{"compound": "tetragonal Al7AuF24", "space_group": "No. 87", "method": "r2SCAN0", "formation energy [eV per atom]": -3.55}
{"compound": "orthorhombic GdNaO4Ti", "space_group": "No. 57", "method": "r²SCAN", "shear modulus [GPa]": 53, "Young's modulus [GPa]": 139}